{"formula": "Hg4Mg2Se5S", "sg": "P1", "xc": "r2SCAN", "energy of formation [eV/atom]": -0.65}
{"formula": "Pt2Ti2S3Se5", "sg": "Pm", "xc": "HSE06+D3(BJ)", "remark": "doubtful: it includes the strain energy of another functional's geometry", "energy of formation [eV/atom]": -0.90}
{"formula": "NbTa3Si3", "sg": "Cmcm", "xc": "SevenNet-l3i5 (machine-learned potential)", "energy of formation [eV/atom]": -0.36}
{"formula": "InSc4GeC2", "sg": "P-6m2", "xc": "r2SCAN", "energy of formation [eV/atom]": -0.76}
{"formula": "In2Au3Pd6Sb", "sg": "Immm", "xc": "LDA", "remark": "doubtful: it includes the strain energy of another functional's geometry", "energy of formation [eV/atom]": -0.35}
{"formula": "CuSc3", "sg": "Immm", "xc": "PET-OMAD-S (machine-learned potential)", "energy of formation [eV/atom]": -0.10}
{"formula": "MgLaAgIn", "sg": "F-43m", "xc": "r2SCAN", "energy of formation [eV/atom]": -0.41}
{"formula": "Ca4MgS5", "sg": "Immm", "xc": "optB88-vdW", "energy of formation [eV/atom]": -2.38}
{"formula": "Ni5SiSe2", "sg": "I4/mmm", "xc": "r²SCAN+D3(BJ)", "energy of formation [eV/atom]": -0.43}
{"formula": "Mg3ZrPt2", "sg": "Pmc21", "xc": "PET-OMat-S (machine-learned potential)", "energy of formation [eV/atom]": -0.73}
{"formula": "InAl7P8", "sg": "P-3m1", "xc": "HSE06", "remark": "doubtful: it includes the strain energy of another functional's geometry", "energy of formation [eV/atom]": -0.33}
{"formula": "AcNaPo2", "sg": "R-3m", "xc": "HSE06", "energy of formation [eV/atom]": -1.39}
{"formula": "AgAu3Al2", "sg": "Amm2", "xc": "GAM", "remark": "doubtful: it relaxed to a cell whose proportions differ from the given one's by over 8%", "energy of formation [eV/atom]": -0.09}
{"formula": "AlPt3Mg2", "sg": "Cmmm", "xc": "PBEsol", "energy of formation [eV/atom]": -0.92}
{"formula": "Ga4Co5Mn", "sg": "P4/mmm", "xc": "PBEsol", "energy of formation [eV/atom]": -0.27}
{"formula": "ZrHfPb2O6", "sg": "R-3", "xc": "PBEsol", "energy of formation [eV/atom]": -2.55}
{"formula": "orthorhombic GaLuO3", "xc": "SOGGA", "remark": "doubtful: it includes the strain energy of another functional's geometry", "energy of formation [eV/atom]": -2.75}
{"formula": "PtPdNb2Ge2", "sg": "Pmc2_1", "xc": "PET-OMat-S (machine-learned potential)", "energy of formation [eV/atom]": -0.53}
{"formula": "W2Te3Se3", "sg": "P-1", "xc": "PET-OMAD-S (machine-learned potential)", "remark": "doubtful: it includes the strain energy of another functional's geometry", "energy of formation [eV/atom]": -0.12}
{"formula": "Ti2NbRu3", "sg": "P4/mmm", "xc": "SevenNet-l3i5 (machine-learned potential)", "energy of formation [eV/atom]": -0.60}
{"formula": "Al3Ni2CoZr2Hf", "sg": "Amm2", "xc": "PBEsol", "energy of formation [eV/atom]": -0.62}
{"formula": "Hg3ZnBa8As2P6", "sg": "P1", "xc": "PBEsol", "energy of formation [eV/atom]": -0.88}
{"formula": "Cd2KCsP2", "sg": "P-3m1", "xc": "HSE06", "energy of formation [eV/atom]": -0.38}
{"formula": "ZnCu2I4", "sg": "I-42m", "xc": "MS-PBEl", "remark": "doubtful: it includes the strain energy of another functional's geometry", "energy of formation [eV/atom]": -0.31}
{"formula": "MoCo8", "sg": "I4/mmm", "xc": "PET-OMat-S (machine-learned potential)", "energy of formation [eV/atom]": 0.06}
{"formula": "CuCo2Zr2", "sg": "P4/mbm", "xc": "vdW-DF2", "remark": "doubtful: it includes the strain energy of another functional's geometry", "energy of formation [eV/atom]": -0.25}
{"formula": "NiAu3As8", "sg": "R-3", "xc": "r²SCAN+rVV10", "energy of formation [eV/atom]": -0.07}
{"formula": "AuLiC2", "sg": "P-6m2", "xc": "PET-OMat-S (machine-learned potential)", "energy of formation [eV/atom]": 0.15}
{"formula": "Sn2Ga3PtY3", "sg": "P-62m", "xc": "r²SCAN+SOC", "energy of formation [eV/atom]": -0.81}
{"formula": "Al3Co2", "sg": "R-3m", "xc": "HSE06", "remark": "doubtful: it includes the strain energy of another functional's geometry", "energy of formation [eV/atom]": -0.19}
{"formula": "Zn2Si2PSbAs2", "sg": "C2", "xc": "r2SCAN", "remark": "doubtful: it includes the strain energy of another functional's geometry", "energy of formation [eV/atom]": -0.23}
{"formula": "Au5AgTi4", "sg": "Cmmm", "xc": "r2SCAN", "remark": "doubtful: the cells may be in different spin or electronic states, so their differences needn't come from the stated change", "energy of formation [eV/atom]": -0.34}